Calculated properties

Formula, Space group, Theory, Surface energy σ [J/m2]
tetragonal ZnY3C3 (211), "P4/mmm, No. 123", r²SCAN+D4, 1.18